Computed values

Compound; Space group; Functional; Remark; Formation energy from the elements [eV per atom]
B2NP; C2/m; rVV10; -; -0.3
monoclinic PdCoSi₂; P2₁, #4; optB86b-vdW; doubtful: it includes the strain energy of another functional's geometry; -0.4